First-principles data

formula & symmetry & case & method & result \\
\hline
bismuth gallium selenide (Bi$_{2}$Ga$_{2}$Se$_{5}$) & P$\bar{3}$m1 & temperature: 300 & Boltzmann equation in PET-MAD (on a structure that the potential relaxed and DFT didn't) & free path beyond which half of the heat is carried at 300 K by the Boltzmann equation in a learned potential 28.9 nm \\
Ca3Bi2 & P-3m1 & temperature: 300 & Boltzmann equation in PET-MAD (on a structure that the potential relaxed and DFT didn't) & free path beyond which half of the heat is carried at 300 K by the Boltzmann equation in a learned potential 38.8 nm \\
magnesium zinc nitride (MgZn$_{2}$N$_{2}$) & P$\bar{3}$m1 & temperature: 300, grain: 50 & Boltzmann equation in PET-MAD (on a structure that the potential relaxed and DFT didn't) & free path beyond which half of the heat is carried at 300 K by the Boltzmann equation in a learned potential 12.8 nm; mean lattice thermal conductivity in grains of 50 nm at 300 K by the Boltzmann equation in a learned potential 4.5 W/(m K) \\
La4GeAs2I2 & P-3m1 & temperature: 300 & Boltzmann equation in PET-MAD, on a structure that the potential relaxed and DFT didn't & free path beyond which half of the heat is carried at 300 K by the Boltzmann equation in a learned potential 18.7 nm \\